DFT results

With GGA-PBE, we obtain for type-a KCuF3 a formation energy of -2.1 eV/atom.
Experiment gives CdI2 (CdI2 type, P-3m1) a formation enthalpy of -203 kJ/mol. With HSE06+D3, we obtain for 4H-CdI2 a formation energy of -0.7 eV/atom.
Calculations on Pd2InGa (P2_1) with r2SCAN meta-GGA yield a formation energy of -0.6 eV/atom.
With r2SCAN meta-GGA, we obtain for Gd2MgGeO6 (P2_1/c) a formation energy of -3.1 eV/atom.
With r²SCAN+U, we obtain for NaCuMnO4 (P2_1/m) a formation energy of -1.5 eV/atom.
Calculations on CoPt3O4 (C2/m) with r²SCAN+U yield a formation energy of -0.7 eV/atom.
Calculations on LiMg2Tl (Fm-3m) with r2SCAN meta-GGA yield a formation energy of -0.1 eV/atom.
In the lab, LaBi (Fm-3m) shows a formation enthalpy of -53 kcal/mol, or -1.15 eV/atom (NaCl type). With GGA-PBE, we obtain for NaCl-type LaBi a formation energy of -1.1 eV/atom.